DFT results

According to r2SCAN, the Σ9 (221)[1-10] symmetric tilt grain boundary in fcc Cu (pulled along its normal at 0 K with the lateral lattice held, 40-site bicrystal 2.5 Å across at its narrowest with boundaries 12 Å apart, 450 eV cutoff, strain counted from the clean bicrystal's length, tension positive) has a normal stress under 0% tensile strain of 0.0 GPa, a normal stress under 3% tensile strain of 5.8 GPa, a normal stress under 6% tensile strain of 10.0 GPa and a normal stress under 9% tensile strain of 13.2 GPa.

At the r2SCAN level, the Σ11 (113)[1-10] symmetric tilt grain boundary in fluorite NiSi2 (loaded normal to the GB at 0 K, lateral dimensions fixed, 42-site bicrystal, minimum width 3.8 Å, GB spacing 12 Å, 450 eV cutoff, strain relative to the clean bicrystal length, tension positive) (remark: not fully relaxed) shows a normal stress under 13.5% tensile strain of 12.0 GPa.

At the r2SCAN level, Bi substituting for Al at the Σ7 (321)[$\bar{1}$11] symmetric tilt grain boundary in fcc Al (one Bi per 0.30 nm² of grain boundary, 0 K tensile test along the boundary normal without Poisson contraction, 52-site bicrystal, smallest width 4.9 Å, boundary separation 14 Å, strain referenced to the pristine bicrystal length, tensile positive) (remark: a rearranged structure's, as it has already given way in part) shows a normal stress under 27% tensile strain of 5.4 GPa.

At the r2SCAN level, a perfect crystal of hcp Ru (pulled normal to (21-30) at 0 K with the lateral lattice held and no shear, in its smallest cell, which allows no slip, tension positive) shows a normal stress under 18% tensile strain of 46.0 GPa, a normal stress under 19.5% tensile strain of 46.1 GPa, a normal stress under 20.25% tensile strain of 46.0 GPa, a normal stress under 21% tensile strain of 45.8 GPa, a normal stress under 24% tensile strain of 44.5 GPa and a normal stress under 27% tensile strain of 42.9 GPa.

At the RPBE level, interstitial B at the Σ9 (221)[1-10] symmetric tilt grain boundary in CsCl-type NiAl (one B per 0.25 nm² of grain boundary, 0 K tensile test along the boundary normal without Poisson contraction, 56-site bicrystal, smallest width 4.0 Å, boundary separation 14 Å, strain referenced to the pristine bicrystal length, tensile positive) (remark: a lower structure of the boundary may exist) shows a normal stress under 0% tensile strain of -5.7 GPa, a normal stress under 3% tensile strain of 1.2 GPa, a normal stress under 6% tensile strain of 6.6 GPa, a normal stress under 9% tensile strain of 10.5 GPa, a normal stress under 12% tensile strain of 12.9 GPa and a normal stress under 15% tensile strain of 14.8 GPa.